With DFT (r2SCAN), we obtain for FeHf2ZrN5 (space group Cm) an enthalpy of formation of -1.45 eV atom⁻¹. Calculations on Rh₅As₂ (space group P6₃/mmc) with r2SCAN+rVV10 yield an atomic volume of 15.1 Å^3/atom.